Compound  Space group  System  lab value  Functional  Result
SnGeSi2O8  Cmm2  -1% uniaxial strain along [100]  -  PBE  longest distance from Si to its first shell of neighbours 1.915 Å; mean transverse strain 0.123 %
rhombohedral ordered Sn0.5Ge0.1Si0.4  R3m  (11-20) plane strained biaxially by +1%  -  PBEsol  lattice constant a 4.237 Å; lattice constant c 53.30 Å; density 4.723 g/cm³; mean distance to the nearest neighbour 2.561 Å; shortest distance from Ge to its first shell of neighbours 2.429 Å; longest distance from Ge to its first shell of neighbours 2.537 Å
trigonal titanium dioxide (TiO2)  P3121  -  TiO2 (TiO2(B)): band gap = 3.0 eV (n-type)  PBE  computed band gap 3.37 eV
monoclinic Mg2GaAl3O8  Cm  uniaxial strain ∥ [010]: +2.4%  -  MACE-MPA-0+D3(BJ) (machine-learned potential)  energy relative to the unstrained cell 2.306 meV/atom; uniaxial stress, positive in tension 3.007 GPa